Calculated properties

Crystal, Symmetry, Method, Diffusion Monte Carlo cohesive energy [eV per atom], measured
B46C13, "P1, #1", diffusion Monte Carlo on cohesion (with LDA's fixed nodes), 6.48, -
Al4CON2, "Pmn21, #31", diffusion Monte Carlo on cohesion (with LDA's fixed nodes), 5.82, -
Be13C5N2, "P4/mmm, #123", diffusion Monte Carlo on cohesion (with LDA's fixed nodes), 5.04, -
ordered MgSe0.2S0.8, "I4/mmm, #139", diffusion Monte Carlo on cohesion (with LDA's fixed nodes), 3.85, -
beryllium sulfate (BeSO4), "I-4, #82", diffusion Monte Carlo on cohesion (with LDA's fixed nodes), 4.86, -
3C-SiC, F-43m, diffusion Monte Carlo on cohesion (with LDA's fixed nodes), 6.49, cohesive energy = 6.34 eV per atom (β (cubic))
beryllium nitride (Be3N2), "Ia-3, #206", diffusion Monte Carlo on cohesion (with LDA's fixed nodes), 5.17, -
aluminum monoxycarbide (Al2CO), "Pna21, #33", diffusion Monte Carlo on cohesion (with LDA's fixed nodes), 5.84, -
α-MgH2, P42/mnm, diffusion Monte Carlo on cohesion (with LDA's fixed nodes), 2.37, cohesive energy = 658.3 kJ/mol (298 K)
Y2ScZrO5N, "P31m, #157", diffusion Monte Carlo on cohesion (with LDA's fixed nodes), 7.27, -
cesium acetylide (Cs2C2), "P-62m, #189", diffusion Monte Carlo on cohesion (with LDA's fixed nodes), 4.03, -
RbSrI3, "Cmcm, #63", diffusion Monte Carlo on cohesion (with LDA's fixed nodes), 3.26, -
zincblende beryllium telluride, -, diffusion Monte Carlo on cohesion (with LDA's fixed nodes), 3.40, cohesive energy = 661 kJ/mol (heats of formation)
CaMg15Si8, "F-43m, #216", diffusion Monte Carlo on cohesion (with LDA's fixed nodes), 2.74, -
AlB3C3, "R-3c, #167", diffusion Monte Carlo on cohesion (with LDA's fixed nodes), 6.36, -
potassium tetrafluorochlorate (KClF4), "I4/mcm, #140", diffusion Monte Carlo on cohesion (with LDA's fixed nodes), 2.28, -
SrScIO6, "P312, #149", diffusion Monte Carlo on cohesion (with LDA's fixed nodes), 4.61, -
Rb6Ba14P6SI14, "P-3, #147", diffusion Monte Carlo on cohesion (with LDA's fixed nodes), 3.54, -
aluminum orthoborate (AlBO3), "Pbcn, #60", diffusion Monte Carlo on cohesion (with LDA's fixed nodes), 6.56, -
potassium hexafluorophosphate (KPF6), "R-3, #148", diffusion Monte Carlo on cohesion (with LDA's fixed nodes), 4.26, -